## ScW4O12 (C2/m)
r²SCAN+U results
C46: -12.6 GPa